Calculated properties

crystal; symmetry; case; functional; remark; result
tetragonal AlGa2SbAs2; I-4m2, tetragonal; -; PET-OMAD-S (machine-learned potential); -; minimum optical phonon frequency ω_min at the Γ point (imaginary modes negative) 60.77 1/cm
rhombohedral Bi2Sb2Se3Te3; R3m, rhombohedral; biaxial ε_∥ = -3%, (0001) plane; PBE+D3(BJ); -; V/N 28.9 Å3/atom
Si3GeSn2; I-4m2; +6.75% shear strain between [001] and [110]; MACE-MPA-0 (machine-learned potential); -; "strain energy per atom 12.57 meV/atom; shear stress σ_s 2.329 GPa"
MnFeNi2; Cmmm; +2.4% biaxial strain in the (100) plane; MEAM (force field); -; V/N 12.0 Å3/atom
tetragonal ScBa2BiO6 (scandium barium bismuth oxide); P4/mmm, tetragonal; biaxial ε_∥ = +1.5%, (001) plane; PET-OMat-S (machine-learned potential); -; "strain energy per atom 5.475 meV/atom; mean in-plane normal stress in the tension-positive convention 3.656 GPa"
tetragonal LiCuIn2Te4 (lithium copper indium telluride); I-4, tetragonal; biaxial ε_∥ = +2%, (001) plane; DFT-PBEsol; -; calculated band gap E_g 0.54 eV
tetragonal Ni2Al5 intermetallic; I4/mmm, tetragonal; uniaxial strain ∥ [110]: +2.4%, transverse dimensions constant; MACE-MPA-0 (machine-learned potential); -; "strain energy per atom 4.957 meV/atom; axial stress under uniaxial loading (tensile positive) 4.630 GPa"
rhombohedral double perovskite TaBiBa2O6; -; -; MACE-MPA-0 (machine-learned potential); -; V/N 16.3 Å3/atom
tetragonal Sc2FeAlO6 (scandium iron aluminum oxide); P4/mmm, tetragonal; under 12 GPa pressure; DFT-PBE; -; "near-Fermi-level density of states (DOS, window half-width ≈ 0.2 eV) 0.299 states/eV per atom; spin polarization around the Fermi energy -77.71 %; maximum local spin moment 1.074 μ_B"
rhombohedral MnK2Se2O6; R-3m, rhombohedral; -; DFT-r2SCAN; -; magnetic moment 0.00 μB/atom
trigonal SnC5 (tin carbide); P3m1, trigonal; -; optB88-vdW; -; V/N 8.9 Å3/atom
tetragonal La2Co2AlAs (lanthanum cobalt aluminum arsenide); P4mm, tetragonal; -; DFT-PBEsol; doubtful: it includes the strain energy of another functional's geometry; formation energy from the elements -0.56 eV per atom